Computed values

vdW-DF3-opt2 predicts that Ta₂NbSe₂S₄ [Cm] has a volumetric mass density of 6.79 g/cm3, an energy relative to competing phases of 24 meV/atom and a density of states at the Fermi level of 0.85 per eV per atom.

r2SCAN+rVV10 predicts that KAu₆In₄ [P6̄] has a volumetric mass density of 11.71 g/cm3, an energy relative to competing phases of 29 meV/atom, a cohesive energy per atom of 3.39 eV/atom and a density of states at the Fermi level of 0.34 per eV per atom.

PBEsol gives SrRh2Ga2 [Fddd] a volumetric mass density of 7.23 g/cm3, an energy relative to competing phases of -12 meV/atom and a density of states at the Fermi level of 0.05 per eV per atom.

r2SCAN+rVV10 predicts that Zr₃In₂Al [P4/mmm] has a volumetric mass density of 7.05 g/cm3, an energy relative to competing phases of 19 meV/atom, a cohesive energy per atom of 4.96 eV/atom and a density of states at the Fermi level of 0.61 per eV per atom.

r2SCAN predicts that MnCo₆Al₅ [Cmmm] has a volumetric mass density of 6.58 g/cm3, an energy relative to competing phases of 16 meV/atom, a cohesive energy per atom of 4.59 eV/atom and a density of states at the Fermi level of 0.37 per eV per atom.

r2SCAN0 predicts that Ca₂₆MgO₂₇ [Fm3̄m] has a volumetric mass density of 3.42 g/cm3 and an energy relative to competing phases of 16 meV/atom.

r2SCAN+rVV10 gives La₁₆Pd₁₅SnSb₃₂ [I4̄2m] a volumetric mass density of 7.91 g/cm3, an energy relative to competing phases of 14 meV/atom, a cohesive energy per atom of 4.53 eV/atom and a density of states at the Fermi level of 0.57 per eV per atom.

rev-vdW-DF2 gives Ne₆₃Tl [Fm3̄m] a volumetric mass density of 1.57 g/cm3, an energy relative to competing phases of 35 meV/atom and a density of states at the Fermi level of 0.24 per eV per atom.

r2SCAN predicts that Hf3ZrB2 [R-3m] (no spin) has a volumetric mass density of 9.99 g/cm3, a cohesive energy per atom of 6.60 eV/atom and a density of states at the Fermi level of 0.743 per eV per atom.

HSE06 predicts that ordered LaGa₀.₁₂₅Al₀.₈₇₅O₃ [Pm3̄m] has a volumetric mass density of 6.70 g/cm3 and an energy relative to competing phases of 13 meV/atom.

revTPSS predicts that Cu₈Si [I4/mmm] has a volumetric mass density of 8.73 g/cm3 and a density of states at the Fermi level of 0.30 per eV per atom.

r2SCAN gives HfRhGa [P-62m] a volumetric mass density of 11.77 g/cm3, an energy relative to competing phases of -19 meV/atom, a cohesive energy per atom of 5.75 eV/atom and a density of states at the Fermi level of 0.70 per eV per atom.